S segregated to the coincidence interface between Ru(0001) and TiN(001), one impurity atom per 1.01 nm², near-coincidence match of 16:11 surface cells, in-plane rotation 4.3°, misfit accommodated by straining TiN 3.1% and -0.2%
functional: PBEsol
remark: the same calculation in r2SCAN missed its lab check; an idealized interface, with no sites tried inside the TiN
Rice-Wang change in work of separation per solute atom, solute on the Ru fracture surface (negative if embrittling): -2.17 eV

hydroxylated m-HfO₂(-111) slab with 2.3 singly coordinated and 2.3 bridge-bonded OH groups per nm² of surface, C atom (in C7H12NOZr; bonded to 3 H and N; one of 2 alike) of the adsorbed product of the step O-Zr(C5H5)(NMe2)2* + H2O → O-Zr(C5H5)(NMe2)(OH)* + HNMe2 (earlier: ZrCp(NMe2)3 binds at O-H and loses NMe2 as HNMe2), adsorbed at an areal density of 0.76/nm²
functional: HSE06 ΔSCF on r²SCAN+rVV10 geometries
remark: its lab check passed, but had no case like this; the product may have lower forms
C 1s core ionization energy (relative to the vacuum level of the surface with no adsorbate, calibrated using one experimental peak): 290.41 eV

reaction ZrCp2Cl2(g) + 2 SiH3N(CH3)2(g) → ZrSi2(s) + 6 C2H4(g) + 2 HCN(g) + 2 HCl(g)
functional: optB88-vdW//rev-vdW-DF2
remark: this method missed its lab check, putting depositions too far uphill
reaction energy without zero-point or thermal corrections: 8.50 eV
Gibbs reaction energy at 200 °C, all gases at 1 bar each: 3.05 eV
Gibbs reaction energy at 300 °C, all gases at 1 bar each: 1.99 eV
Gibbs reaction energy at 400 °C, all gases at 1 bar each: 0.93 eV

gas-phase abstraction Ir(acac)(cod) + CH3 → Ir(CH3C(O)CHC(CH2)O)(cod) + CH4, acac: acetylacetonate, cod: 1,5-cyclooctadiene
functional: r²SCAN-D4//ωB97X-D3(BJ)
remark: the same calculation in ωB97M-V missed its lab check on activation energies
enthalpy of the doublet transition state relative to the separated reactants at 298 K: 20.9 kJ mol⁻¹

a-Ga₂O₃, Ga atom (bonded to 4 O; 3.79 Å from the defect) at an O vacancy holding one H (charge -1; as H on metal; the missing O was bonded to 3 Ga; nearest metals Ga at 1.4 Å, Ga at 1.7 Å, Ga at 2.1 Å, Ga at 3.1 Å and Ga at 3.5 Å)
functional: HSE06 on r²SCAN geometries
remark: such values missed their lab check; a learned potential made the glass; metals trap two of the electrons
nuclear quadrupole coupling constant C_Q of ⁷¹Ga: 14.6 MHz

solid Os3(CO)9Se2, molecular crystal, space group P-1, 2 formula units per primitive cell
functional: PBE0-D4//rev-vdW-DF2
remark: the same calculation in rev-vdW-DF2 missed its lab check on differences between like compounds; melting and decomposition are ignored; this method overstates metal-organics' vapor pressures, on average over tenfold
log₁₀(P_sat/Pa) at 25 °C: -4.6
log₁₀(P_sat/Pa) at 50 °C: -2.8
log₁₀(P_sat/Pa) at 100 °C: 0.0
log₁₀(P_sat/Pa) at 150 °C: 2.2
temperature giving 1 Torr saturation vapor pressure over the solid: 422 K

interstitial-type O defect near the interface of an orthorhombic Hf₀.₅Zr₀.₅O₂(100) layer on non-crystalline Al₂O₃, 0.6 Å into the orthorhombic Hf0.5Zr0.5O2 from interface 1, bonded to 1 Hf + 1 O + 1 Zr at charge 0, bonded to 2 Al + 1 Hf + 1 Zr at charge -2
functional: HSE06
remark: one site in one model; the defect moves or rebonds away from this site; its depth differs with its charge; this method missed its lab check; includes rebonding
ΔQ (0/-2): 15.1 amu^½ Å

amorphous SiO2 with 1.4 free OH per nm², etch step (*O)3Si(OH) + H2O(g) + H2O(g) → (*O)2Si(OH)2 + *OH + H2O(g) (H2O breaking the Si-O back bond, with a second H2O as the proton's relay), at the Si that starts bonded to O at 1.62, O at 1.63, O at 1.65 and O at 1.66 Å, whose 1.66 Å bond breaks, 1.45 nm² cell
functional: transition-state theory on rev-vdW-DF2//r²SCAN+rVV10
remark: r2SCAN+rVV10 missed its lab check on barriers; one patch of a glass that a learned potential made; one site of one small amorphous model; the barrier may be largely the molecule's release from another site; the surface is metastable, as it has a lower form
log10 of the forward rate constant (s⁻¹) at 25 °C, starting from the adsorbed reactant: 6.3
log10 of the forward rate constant (s⁻¹) at 250 °C, starting from the adsorbed reactant: 8.7
log10 of the forward rate constant (s⁻¹) at 600 °C, starting from the adsorbed reactant: 9.9

bare Mo(110) surface, band of the C-H stretch of CH2 bonded to two Mo and N (the lower in wavenumber of 2 such; one mode per cell) at the reacting site after the step NMe2* → MeN=CH2* + H* (earlier: NMe2 is adsorbed alone), simulation cell of 1.1 nm²
functional: PBEsol
remark: the product may have lower forms
average bond length for the stretching mode: 1.176 Å

C (space group Fd-3m), W on C's site, net spin 0 μB at charge -2 and 1 μB at charge -3
functional: HSE06
remark: an unsure charge correction; such energies were too low in their lab check
vertical defect-to-conduction-band transition energy, initial charge -3: 0.45 eV
vertical emission energy for radiative capture of a hole by the defect in charge state -3: 4.84 eV

the reaction Rh(C2H4)2(acac)* → Rh(C2H4)(acac)* + C2H4* on Rh(111) precovered with 15.9 Zn per nm², 1.57 nm² cell, acac: acetylacetonate
functional: harmonic transition-state theory on r²SCAN+rVV10//rev-vdW-DF2
remark: the same calculation in rev-vdW-DF2 missed its lab check on clean surfaces' barriers; the slab's lower magnetic state isn't used; may be too fast, as any rise to the separated fragments isn't counted
log10(kf/s⁻¹) at 200 °C: 8.4
log10(kf/s⁻¹) at 300 °C: 9.4
log10(kf/s⁻¹) at 400 °C: 10.2
log10 of the reactive uptake coefficient per gas-surface collision at T = 300 °C: -0.4

dissociative attachment process e + LaCl₃(CO) → Cl⁻ + LaCl₂(CO) in the gas phase
functional: B2GP-PLYP-D3(BJ)//ωB97X-D3(BJ)
remark: not checked against measurements
Eth (thermochemical, 0 K): 1.49 eV

bare GaN (10-10) substrate, surface Ga atom (bonded to 3 N, and to N of the adsorbate; level with the adsorbate-free surface's top heavy atom) beside intact adsorbed SiH3(NiPr2), adsorbed at an areal density of 1.01/nm²
functional: HSE06 ΔSCF on r²SCAN+rVV10 geometries
remark: its lab check passed, but had no case like this; its calibration, in a metal, may not carry over; at best metastable, as a reacted form is lower
Ga 2p3/2 core ionization energy (relative to the vacuum level of the surface with no adsorbate, calibrated using one experimental peak): 1121.99 eV

S on As's site in free-standing monolayer arsenene (buckled honeycomb)
functional: rev-vdW-DF2
remark: not checked against measurements
formation energy in charge state 0, referenced to the α-S and solid As elemental phases: 0.61 eV
E_f^0 with μ_As set by the monolayer and the remaining μi by the elemental phases: 0.73 eV

HfZrO4 (space group Pc), Ta on Hf's site next to a vacancy of Hf, an ordered alloy, in its lowest form at each charge
functional: HSE06
remark: not checked against measurements
ε(-1/-3) − E_VBM at ΔV/V = -1.5% (hydrostatic): 1.845 eV
ε(-1/-3) − E_VBM at ΔV/V = +1.5% (hydrostatic): 1.753 eV
Fermi level above EV at which the stable charge state changes between -1 and -3, with -2% biaxial strain in the (001) plane: 1.939 eV
Fermi level above EV at which the stable charge state changes between -1 and -3, with +2% biaxial strain in the (001) plane: 1.670 eV
defect level E(-1/-3) − Ev, uniaxially stressed along [100] to -1% strain: 1.818 eV
defect level E(-1/-3) − Ev, uniaxially stressed along [100] to +1% strain: 1.774 eV

surface-fluorinated α-Al₂O₃(0001), 10.2 F nm⁻², reaction Al* + 3 F* + Hacnac(g) → Al vacancy + AlF2(acnac)(g) + HF(g) (acnac = 4-iminopent-2-en-2-olate) at a top Al atom (originally bonded to 3 F and 3 O), rebuilt surface, 1.37 nm² simulation cell
functional: r²SCAN+rVV10
remark: this method missed its lab check on which materials etch; the surface has many rebuilt forms, and lower ones may exist
net reaction energy per atom removed: 3.72 eV

amorphous oxide of In and Ga in the atomic ratio 1:2, O atom (neighbours Ga at 1.85 Å (which has 4 O), In at 2.17 Å (6 O), Ga at 2.21 Å (5 O), In at 2.28 Å (6 O); 3.78 Å from the defect) at an O vacancy holding one H (charge +1; as H on metal; the missing O was bonded to 3 Ga; nearest metals Ga at 1.9 Å, Ga at 2.3 Å, Ga at 2.7 Å, Ga at 2.9 Å and Ga at 2.9 Å)
functional: LAK on r²SCAN geometries
remark: such values missed their lab check; a learned potential made the glass; the sign means little, as η is near 1
nuclear quadrupole coupling constant C_Q of ¹⁷O: -2.01 MHz
asymmetry parameter of the nuclear quadrupole interaction: 0.93

interstitial O atom in the vicinity of the a-ZrO₂/a-Al₂O₃ interface, at a depth of 0.9 Å in amorphous Al₂O₃ from interface 1, bonded to 2 Al + 1 Zr for q = +2 and to 3 Al for q = -2
functional: TASK
remark: one site in one model; a metastable level in HSE06; not converged with the cell's size; its depth differs with its charge; the same calculation in HSE06 missed its lab check
thermodynamic charge-state transition energy (-1/-2) measured from the valence band top of amorphous ZrO₂: 1.25 eV

gas-phase ligand exchange Mo(N(CH3)2)4 + AlCl3 → Mo(N(CH3)2)3Cl + Al(N(CH3)2)Cl2
functional: ωB97X-D3(BJ)
entropy of reaction at 298 K and 1 bar: 24.2 J/(mol K)
ΔZPE_rxn: 3.5 kJ mol⁻¹

AlSb (space group No. 216), lattice Al atom given an initial recoil energy, single 13.1 eV recoil event, 4 Sb nearest neighbours, 144-atom supercell at 0 K, initial velocity ~3° from [111] and 3° from the vector to one of those neighbours, aimed to miss the Sb atom 2.7 Å ahead by 0.1 Å
functional: r²SCAN molecular dynamics
PKA displacement at t = 408.19 fs: 5.38 Å
PKA displacement at t = 607.85 fs: 5.20 Å
PKA displacement at t = 914.64 fs: 5.11 Å

amorphous InGaZnO4 with 6.9 OH per nm², band of the bend of OH bonded to Ga and In (mixed with the bend of OH bonded to two Zn; the 3rd highest in wavenumber of 4 such; one mode per cell) at the reacting site before the step O-H* + MoO2Cl2 → O-MoO2Cl* + HCl, 1.2 nm² cell
functional: PBEsol
remark: not checked against measurements; one small patch, and a learned potential made the glass
IIR per cell (E ⊥ surface): 0.7 km/mol

Ta₅N₆ (space group No. 193), iron hopping between interstitial positions
functional: r2SCAN
Q_Bader(Fe), lowest-energy state: 1.04 e
magnetic moment of Fe in the lowest-energy state: 2.93 μ_B
defect relaxation volume in the ground state: 5.9 Å3
nearest iron-nitrogen separation in the lowest-energy state: 2.04 Å

amorphous In-Ga-Zn-O (In:Ga:Zn = 3:1:1), O atom (bonded to 3 In and 1 Ga; to 2 In and 1 Ga without the defect; 3.15 Å from the defect) at interstitial H (charge -1; as a hydroxyl; nearest metals Zn at 2.3 Å, In at 2.4 Å, In at 2.5 Å, In at 3.0 Å and In at 3.2 Å)
functional: r2SCAN
remark: such values missed their lab check; a learned potential made the glass; it may ionize in a larger cell; metals trap two of the electrons, and in HSE06 such forms are almost never as stable as charge +1
nuclear quadrupole coupling constant C_Q of ¹⁷O: 2.76 MHz
asymmetry parameter of the nuclear quadrupole interaction: 0.05

reaction Al(N(CH3)2)2(hfac)* → Al(N(CH3)2)2* + hfac* on Al/Cu-terminated η2-CuAl(001) (axes b < c < a), hfac: hexafluoroacetylacetonate
functional: optB88-vdW//rev-vdW-DF2
remark: this method puts whole depositions too far uphill
reaction energy E_rxn, non-interacting separate adsorbates: 0.20 eV